1. ordered MgSe₀.₄S₀.₂Te₀.₄ (space group Cm): PET-MAD-S 1.6 (machine-learned potential) transverse wave speed cT in a polycrystalline solid 2.221 km s⁻¹, elastic Debye temperature θD 243.6 K
2. ordered InP₀.₂₅As₀.₇₅ (space group Pm): DFT-r2SCAN transverse wave speed cT in a polycrystalline solid 2.365 km s⁻¹, elastic Debye temperature θD 259.2 K
3. LaThN₂I (space group P2₁/m): HISS+SOC transverse wave speed cT in a polycrystalline solid 1.740 km s⁻¹, elastic Debye temperature θD 196.1 K
4. Cs₂PbZn₂S₄ (space group C2/m): DFT-PBEsol transverse wave speed cT in a polycrystalline solid 1.900 km s⁻¹, elastic Debye temperature θD 210.1 K
5. V₃Zn (space group Cmmm): DFT-HSE06 transverse wave speed cT in a polycrystalline solid 2.779 km s⁻¹, elastic Debye temperature θD 393.4 K
6. Sr₂CuPdAl₆ (space group Amm2): PET-MAD-S 1.6 (machine-learned potential) transverse wave speed cT in a polycrystalline solid 2.899 km s⁻¹, elastic Debye temperature θD 350.4 K
7. Na₂PdS₂ (space group Immm): DFT-PBEsol transverse wave speed cT in a polycrystalline solid 1.954 km s⁻¹, elastic Debye temperature θD 243.1 K
8. NiPt₅Co₂ (space group I4/mmm): PET-OMat-S (machine-learned potential) transverse wave speed cT in a polycrystalline solid 2.303 km s⁻¹, elastic Debye temperature θD 317.5 K
9. Ca₂AlSn₃Ge₄ (space group Cm): PET-MAD-S 1.6 (machine-learned potential) (remark: doubtful: it relaxed to a cell whose proportions differ from the given one's by over 8%) transverse wave speed cT in a polycrystalline solid 1.510 km s⁻¹, elastic Debye temperature θD 173.1 K
10. Y6Ag3AuIn2 (space group I4mm): SevenNet-0 (machine-learned potential) transverse wave speed cT in a polycrystalline solid 1.249 km s⁻¹, elastic Debye temperature θD 144.1 K
11. LiFeZrSnO₆ (space group R3): DFT-PBEsol (remark: not the ground state) transverse wave speed cT in a polycrystalline solid 3.265 km s⁻¹, elastic Debye temperature θD 485.6 K
12. Sc2NiAs (space group Amm2): DFT-HSE06 transverse wave speed cT in a polycrystalline solid 3.606 km s⁻¹, elastic Debye temperature θD 457.5 K
13. Ba2Sr2Mg4SiGe3 (space group I4mm): PET-OMat-S (machine-learned potential) transverse wave speed cT in a polycrystalline solid 2.575 km s⁻¹, elastic Debye temperature θD 278.9 K
14. ordered Ge₀.₃Si₀.₇ (space group R3m): GFN1-xTB (tight binding) transverse wave speed cT in a polycrystalline solid 3.721 km s⁻¹, elastic Debye temperature θD 436.1 K
15. BaLaZn₂In₂ (space group P3̄m1): DFT-HSE06 transverse wave speed cT in a polycrystalline solid 2.128 km s⁻¹, elastic Debye temperature θD 228.3 K
16. ordered In₀.₅Al₀.₅BSbP (space group Pmm2): DFT-PBEsol transverse wave speed cT in a polycrystalline solid 1.905 km s⁻¹, elastic Debye temperature θD 237.8 K